Calculated properties

1,3-dimethylimidazol-2-ylidene adsorbed on TiN(111), with a full layer of O in the places of the next N, coverage 1.08 per nm², intact by r²SCAN+rVV10 (remark: not checked against measurements; an idealized termination; a bond of the surface opens) → adsorption energy (negative if bound) -1.82 eV
BH3 adsorbed on Ru(0001) precovered with 2.5 acac per nm², 1.59 nm² cell, acac: acetylacetonate by RPBE//rev-vdW-DF2 (remark: the same calculation in rev-vdW-DF2 missed its lab check on clean surfaces) → adsorption energy E_ads (negative = bound) -1.97 eV
AlMe3 adsorbed on amorphous HfO2 with 6.7 OH per nm², coverage 0.84 per nm², intact by r²SCAN+rVV10 (remark: not checked against measurements; one small patch, and a learned potential made the glass; counts from the monomer, though the vapour can be largely dimers; a bond of the surface opens) → adsorption energy (negative if bound) -1.72 eV
atomic O adsorbed on fluorinated bixbyite Y2O3(111), with 3.1 bridging F per nm², coverage 0.52 per nm² by HSE06-D3//r²SCAN+rVV10 (remark: not checked against measurements) → adsorption energy (negative if bound) -2.79 eV, adsorption energy per half O2 molecule consumed, free O2 as reference -0.08 eV